First-principles data

Within HSE, F on N's site next to S on N's site in wurtzite GaN in P63mc is found to have a metastable (+3/+2) thermodynamic transition level above the valence band edge of 2.10 eV, a metastable (+3/+2) thermodynamic transition level below the conduction band edge of 1.10 eV, a metastable (+2/+1) thermodynamic transition level above the valence band edge of 1.55 eV and a metastable (+2/+1) thermodynamic transition level below the conduction band edge of 1.64 eV.

Vacancy-mediated La diffusion on the Ga sublattice in gallium phosphide in F-43m (zinc-blende, triply negative) was studied in HSE (remark: The r2SCAN search in 216 sites also met a path whose top is at only about 2.2 eV), where its migration barrier for 3D diffusion equals 2.85 eV.